adsorbed CHF3 on an unsupported MoS2 monolayer, molecular adsorption, coverage 0.72 nm⁻²; r2SCAN+rVV10; shortest nonbonded distance from adsorbate H to surface S 3.08 Å; largest change in C-F bond length on adsorption 0.002 Å; largest change in C-H bond length on adsorption 0.001 Å